Calculated properties

crystal, symmetry, system, functional, remark, result
Ta3WCu4Al4, Cm, -, r2SCAN-L, -, "near-Fermi-level density of states (DOS, window half-width ≈ 0.4 eV) 0.416 states/eV per atom"
Ir3CoSi2, Pmc21, "neutral vacant Ir site (Va_Ir) (next to 8 Ir and 5 Si), 24-atom cell, from the pure elements", HSE, doubtful: it includes the strain energy of another functional's geometry, energy of formation 1.2 eV
Pb4Cd2S3Se3, C2/m, "neutral vacant Cd site (Va_Cd), 36-atom cell", r²SCAN, -, theoretical widest band gap in the vicinity of the Fermi level 0.574 eV; theoretical E_gap (HOMO-LUMO) 0.000 eV
In2Sn5, Immm, "(100) surface, 8.5 Å film", GAM, doubtful, "near-Fermi-level density of states (DOS, window half-width ≈ 0.2 eV) 0.403 states/eV per atom"
NbW2, P-3m1, -, r2SCAN+SOC, -, theoretical energy band gap 0.0 eV
Hf5CN4, I4/mmm, "neutral vacant N site (Va_N) (site 1 of 2), 50-atom cell", HSE, -, "near-Fermi-level density of states (DOS, window half-width ≈ 0.4 eV) 0.232 states/eV per atom"
MAX-phase Ti2GaN, -, "Hg at the Ga position (Hg_Ga), 1 in 8", r²SCAN, -, substitutional energy 1.0 eV
(100)-oriented PdAu2Zn6 surface, C2/m, 8.3 Å film, PET-MAD-S 1.6 (machine-learned potential), -, specific surface energy 1.1 J m⁻²
BaSrGe3, Cmcm, "(001) surface, 6.3 Å film", rev-vdW-DF2, doubtful: it includes the strain energy of another functional's geometry, specific surface energy 0.6 J m⁻²
(101)-oriented Ta2Pt surface, I4/mmm, 13.7 Å film, TM, doubtful: it includes the strain energy of another functional's geometry, specific surface energy 3.1 J m⁻²
As2O3, C2, "two-dimensional (2D) nanosheet, 4 layers", r2SCAN+D3(BJ), -, valence band maximum below the vacuum level 6.1 eV
TaCo2Ni, -, "(100) slab, about 9 Å thick, with Cu for the outermost Co", r²SCAN, -, "near-Fermi-level density of states (DOS, window half-width ≈ 0.2 eV) 0.628 states/eV per atom; spin polarization near the Fermi level -17.09 %; largest local magnetic moment (spin contribution) 1.432 μB"
RhPd3Te6, R3, "Fe at the Pd position (Fe_Pd) (site 2 of 3), 1 in 12", HSE, -, total magnetization of the cell 3.436 μB; largest local magnetic moment (spin contribution) 2.754 μB
Sc3Rh4Ga, R-3m, "Si at the Ga position (Si_Ga), 1 in 4", r²SCAN, -, substitutional energy 0.2 eV
(010)-oriented ordered Sc0.2In0.8N surface, Cm, 3.5 Å film, GGA-PBEsol, -, conduction band minimum below the vacuum level 3.6 eV
(110)-oriented PtAg2Cu3 surface, Pmmm, 6.6 Å film, HSE, -, theoretical energy band gap 0.0 eV
Mg2TiO4, P4122, "Te substituting for Ti, 1 in 4", HSE12, -, theoretical widest band gap in the vicinity of the Fermi level 3.277 eV; theoretical E_gap (HOMO-LUMO) 3.277 eV
(11-20)-oriented LiYbPb surface, P-6m2, 7.3 Å film, SOGGA, -, work function 3.6 eV
ordered HgTe0.5S0.5, P1, -, HSE, doubtful: it includes the strain energy of another functional's geometry, ΔE_mix vs. P3221 HgTe and P3221 HgS 31.73 meV/atom
(10-10)-oriented RhCo2NiAl4 surface, R-3m, 5.9 Å film, DFT-LDA, -, work function 4.4 eV
BaSrPt2Al3, Cm, -, r²SCAN, -, V/N 23 Å3/atom
RuRhAl2, Fm-3m, "(110) surface, 6.3 Å film", DFT-LDA, -, work function 5.0 eV
low-temperature orthorhombic NaCN, Pmmn, "(001) surface, 19.4 Å film", HISS, -, theoretical E_g^dir 6.956 eV
(101)-oriented Sc3Cu2Al surface, P4/mmm, 6.1 Å film, r²SCAN, -, theoretical energy band gap 0.0 eV
PbZrF6, Cmme, "(110) surface, 15.6 Å film", r2SCAN+rVV10, -, conduction band minimum below the vacuum level 2.9 eV
Zr2VTe6, -, "neutral vacant Te site (Va_Te) (next to 2 V and 1 Zr) in a sheet, 27-atom cell", GGA-PBEsol, -, "near-Fermi-level density of states (DOS, window half-width ≈ 0.4 eV) 0.554 states/eV per atom; spin polarization near the Fermi level 26.47 %; largest local magnetic moment (spin contribution) 1.506 μB"
(001)-oriented TaAlB surface, Cmcm, 7.7 Å film, r2SCAN+SOC, -, "near-Fermi-level density of states (DOS, window half-width ≈ 0.2 eV) 0.324 states/eV per atom"
ScTi2Ru3, P4/mmm, "Au at the Ru position (Au_Ru) (next to 6 Ru and 8 Ti), 1 in 12", GGA-PBEsol, doubtful, substitutional energy 0.6 eV
IrRu3Cu2, P-3m1, -, HSE, -, theoretical energy band gap 0.0 eV
Sr2CuO3, Immm, "H at the O position (H_O) (next to 2 Cu), 6.67% H", TM, -, "near-Fermi-level density of states (DOS, window half-width ≈ 0.4 eV) 0.157 states/eV per atom"
Sc4Ru3In, P4/mmm, "neutral vacant Sc site (Va_Sc), 32-atom cell", GGA-PBEsol, -, "near-Fermi-level density of states (DOS, window half-width ≈ 0.4 eV) 0.585 states/eV per atom"
Ba3Pd7In2, -, "(100) slab, about 14 Å thick (on the ordered crystal's own axes), with Mg for the outermost In", GGA-PBEsol, doubtful: a label or description may not fit the structure that was computed, "near-Fermi-level density of states (DOS, window half-width ≈ 0.2 eV) 0.431 states/eV per atom"